First-principles data

formula & system & method & remark & result \\
\hline
amorphous InGaO_x (In/Ga = 1/2) & Ga atom (bonded to 5 O; 3.61 Å from the defect) at an O vacancy (charge 0; the missing O was bonded to 2 In and 1 Ga; nearest metals In at 1.8 Å, Ga at 1.8 Å, In at 2.5 Å, Ga at 3.6 Å and Ga at 3.6 Å) & HSE06 on r2SCAN geometries & such values missed their lab check; a learned potential made the glass & nuclear quadrupole coupling constant C_Q of ⁷¹Ga 6.3 MHz \\
orthorhombic (Pca2_1) Hf0.5Zr0.5O2(001) ferroelectric capacitor with W(110) electrodes at zero bias & 8 cation planes thick, ordered alloy, bcc W strained to fit the film, abrupt single-domain model, polarization counted from cubic fluorite, with 1/2 O added and 1/2 H added for each outermost cation at its top interface, polarized toward the top interface & PBEsol on r2SCAN+rVV10 geometries & not checked against measurements & change in electron barrier height at the top interface relative to the stoichiometric interface -0.30 eV \\
intermediate formed during F⁻-induced Ti–O scission of the TiO2 model cluster Ti(OH)3-OTi(OH)3 in water & 1 further explicit water, etchant at 1 mol/L, a path on which the metal first binds the new group; at this point: with the bond whole and a new group other than water on the metal & ωB97M-V/SMD//B3LYP-D4 & - & WBI of the Ti–O bond to the leaving group 0.77; IAO charge on the central Ti atom 1.46 e; IAO charge on the leaving O -0.80 e; Ti–F Wiberg index for the newly created bond 0.67 \\
glassy In2O3 & one He atom, at one cell's bottleneck, in a ring of 4 In and 4 O atoms, centred 1.68 Å from the nearest atom of the undisturbed glass, closest contact He to O 2.03 Å, at the transition state & r2SCAN+rVV10 & a learned potential made the glass; a lower path may be missing & highest harmonic frequency from the guest-only partial Hessian 810 cm-1; ω_harm of the guest (2nd highest mode, fixed host) 690 cm-1 \\
gaseous MnCl & name: manganese monochloride & binary-encounter-Bethe (BEB) theory on G0W0 levels//ωB97X-D3(BJ) & not checked against measurements & σ_max (total electron-impact ionization) 7.56 Å²; electron energy at the ionization cross section maximum 68 eV \\
N(CH3)4⁺-assisted Ge–Si cleavage by aqueous OH⁻ in the Ge(SiH3)2(OH)-SiH3 model of SiGe & microsolvated by 3 additional H2O, c(preassociated etchant) = 1 mol/L, associative path & PBE0-D3(BJ)/SMD//B3LYP-D4 & this method missed its lab check; no saddle was found, so a constrained structure stands in for it & ΔG of TS2 vs. separated reactants (Ge–Si cleavage, 25 °C) 85.5 kJ mol⁻¹ \\
Cl diffusion along the coherent interface of Rh(111) with Ru(0001) & 1:1 lattice match, 0° rotation, strains of -0.6% and -0.6% in Ru & RPBE & the same calculation in r2SCAN missed its lab check; an idealized interface & E_m(Cl_Rh–V_Rh) along [-101] 2.08 eV; E_m(Cl_Rh–V_Rh) along [1-21] 2.08 eV; Cl interstitial(cy) migration barrier along [-101] 1.13 eV; Cl interstitial(cy) migration barrier along [1-21] 1.13 eV \\
the aqueous equilibrium [Cr(NO3)(H2O)5]²⁺ ⇌ [Cr(NO3)(OH)(H2O)4]⁺ + H⁺ & ligand, in any protonation state: nitrate & ωB97M-V/C-PCM//B3LYP-D4 with no outer waters and a literature proton hydration energy & the same calculation in ωB97M-V/SMD missed its lab check; a structure keeps a stray imaginary mode & pK_a at 25 °C -8.9 \\
[Ge(C3H2O4)2(OH)2]²⁻(aq) & octahedral, singlet, ligand bound by 4 carboxyl O; ligand, in any protonation state: malonate & ωB97M-V/SMD//B3LYP-D4 with 12 explicit outer waters & - & sum of IAO charges on the outer-shell water molecules -0.53 e \\
In-Ga-Zn oxide (amorphous, 3:1:2 metal atomic ratio) & In atom (neighbours O at 2.04, 2.08, 2.18, 2.22 and 2.28 Å; nearest metal Zn at 3.14 Å; 2.27 Å from the defect) at an O vacancy (charge +2; the missing O was bonded to 4 In; nearest metals In at 2.3 Å, In at 2.4 Å, In at 2.5 Å, In at 2.6 Å and Ga at 3.5 Å) & DFT-r2SCAN & such values missed their lab check, which had only other elements; a learned potential made the glass & QCC C_Q for In-115 315 MHz; quadrupolar asymmetry 0.68 \\
monoclinic Ga2O3 & Hf atom occupying a Ga lattice site neighboring the H interstitial, ground-state structure at each charge state q & DD-r2SCAN & the pair may not be bound; not checked against measurements & transition level ε(0/+2) measured from the VBM 4.58 eV; dε(+2/0)/dP, referenced to the VBM 3 meV/GPa; pressure coefficient of the depth of the (+2/0) charge transition level below the conduction band edge 42 meV/GPa \\
amorphous GaZnO_x (Ga/Zn = 1/1) & Zn atom (bonded to 4 O; 2.64 Å from the defect) at interstitial H (charge -1; as a hydroxyl; nearest metals Zn at 2.3 Å, Zn at 2.5 Å, Zn at 2.6 Å, Zn at 2.6 Å and Ga at 2.8 Å) & LAK on r2SCAN geometries & such values missed their lab check; a learned potential made the glass; metals trap two of the electrons & ⁶⁷Zn C_Q 31.1 MHz \\